First-principles data

[r2SCAN] MgIrAl [Fdd2, no. 43]: magnetization M = 0.00 μB per atom